Simulation summary

When an O atom (bonded to 2 Ga and 1 Zn; 2.74 Å from the defect) at an O vacancy (charge 0; the missing O was bonded to 2 In and 2 Zn; nearest metals In at 2.1 Å, In at 2.1 Å, Zn at 2.5 Å, Zn at 2.6 Å and Ga at 3.7 Å) in low-density a-InGaZnO4 model with ρ = 5.24 g·cm⁻³ is calculated with r2SCAN (remark: not checked against measurements; a learned potential made the glass; includes a lasting rearrangement of the glass; with the core hole its sign may differ), the initial-state O 1s core-level binding energy shift relative to the O average in the defect-free film is 0.24 eV and the defect-induced initial-state shift in the O 1s binding energy of the same atom is 0.02 eV.